Computed values

Calculations on a Zr$_{2}$InN (0001)/ZnGa$_{2}$O$_{4}$ (111) stack with r²SCAN+rVV10 with HSE06 band edges (remark: this method failed a lab check: a barrier's change between two metals on one substrate) yield an n-type Schottky barrier height of -0.523 eV and a p-type Schottky barrier height of 4.94 eV.
With r²SCAN with HSE06 band edges, we obtain for AlSb (001) contacted by Os (remark: this method failed a lab check: a barrier's change between two contacts on one III–V crystal; this method failed a lab check: a barrier's change between two nitrides or other such compounds on Si or Ge) an n-type Schottky barrier height of 0.821 eV and a p-type Schottky barrier height of 0.750 eV.
Calculations on a Co$_{2}$FeAl (110)/InGaAs$_{2}$ (112) [zincblende (110)] stack with r²SCAN+rVV10 with HSE06 band edges (remark: this method failed a lab check: a barrier's change between two metals on one substrate) yield an n-type Schottky barrier height of -0.288 eV and a p-type Schottky barrier height of 0.848 eV.
With r²SCAN+rVV10 with HSE06 band edges, we obtain for a Co$_{2}$FeAl (100)/perovskite CaSnO$_{3}$ (010) stack, lattice match 2 (remark: this method failed a lab check: a barrier's change between two metals on one substrate) an n-type Schottky barrier height of 1.04 eV and a p-type Schottky barrier height of 3.17 eV.
Calculations on Pmmn Cu3Sn(001) on Pm-3m BaZrO3(100) with r²SCAN+rVV10 with HSE06 band edges (remark: this method failed a lab check: a barrier's change between two metals on one substrate) yield an n-type Schottky barrier height of 1.28 eV and a p-type Schottky barrier height of 3.40 eV.
With r²SCAN+rVV10 with HSE06 band edges, we obtain for an IrO$_{2}$ (100)/cubic ZnS (110) stack (remark: this method failed a lab check: a barrier's change between two metals on one substrate) an n-type Schottky barrier height of 1.96 eV and a p-type Schottky barrier height of 1.44 eV.
With r²SCAN+rVV10 with HSE06 band edges, we obtain for the monolayer PtTe$_{2}$/Rh (111) interface (remark: the sheet didn't stay whole; this method failed a lab check: a barrier's change between two contacts, against spectra) an n-type Schottky barrier height of 1.06 eV and a p-type Schottky barrier height of -0.411 eV.
Calculations on R-3c Ni3C(01-12) on P42/mnm TiO2(100) with r²SCAN+rVV10 with HSE06 band edges (remark: this method failed a lab check: a barrier's change between two metals on one substrate) yield an n-type Schottky barrier height of 0.462 eV and a p-type Schottky barrier height of 2.91 eV.
Calculations on amorphous Si0.9Sr0.1O1.9 on GaN with r²SCAN with hybrid band edges (remark: a learned potential made the glass; this method failed a lab check: barrier for electrons) yield a conduction-band offset ΔE$_{c}$ (Si$_{0.9}$Sr$_{0.1}$O$_{1.9}$ relative to GaN) of 4.00 eV.
Calculations on an Y$_{3}$Ge$_{4}$ (001)/KF (100) stack with r²SCAN+rVV10 with HSE06 band edges (remark: this method failed a lab check: a barrier's change between two metals on one substrate) yield an n-type Schottky barrier height of 0.700 eV and a p-type Schottky barrier height of 7.70 eV.
With r²SCAN+rVV10 with HSE06 band edges, we obtain for P42/mnm RuO2(100) on Fm-3m BaF2(111), fit 3 (remark: this method failed a lab check: a barrier's change between two metals on one substrate) an n-type Schottky barrier height of 3.77 eV and a p-type Schottky barrier height of 5.07 eV.
Calculations on the monolayer MoS$_{2}$/ZrN (100) interface with r²SCAN+rVV10 with HSE06 band edges (remark: this method failed a lab check: a barrier's change between two contacts, against spectra) yield an n-type Schottky barrier height of 0.224 eV and a p-type Schottky barrier height of 1.85 eV.
With r²SCAN+rVV10 with HSE06 band edges, we obtain for a Ti$_{5}$Al$_{2}$C$_{3}$ (0001)/4H SiC (0001)B stack, lattice match 2 (remark: this method failed a lab check: a barrier's change between two metals on one substrate) an n-type Schottky barrier height of 0.699 eV and a p-type Schottky barrier height of 2.44 eV.
Calculations on a TbAs (100)/NaBr (100) stack, lattice match 2 with r²SCAN+rVV10 with HSE06 band edges (remark: this method failed a lab check: a barrier's change between two metals on one substrate; 4f levels left out) yield an n-type Schottky barrier height of 1.93 eV and a p-type Schottky barrier height of 3.41 eV.
With r²SCAN+rVV10 with HSE06 band edges, we obtain for Pm-3m LaB6(111) on Fd-3m Si(111) (remark: this method failed a lab check: a barrier's change between two metals on one substrate) an n-type Schottky barrier height of 0.497 eV and a p-type Schottky barrier height of 0.619 eV.
Calculations on an Al (100)/AgScO$_{2}$ (01$\bar{1}$2) stack with r²SCAN+rVV10 with HSE06 band edges (remark: this method failed a lab check: a barrier's change between two metals on one substrate) yield an n-type Schottky barrier height of 0.714 eV and a p-type Schottky barrier height of 2.81 eV.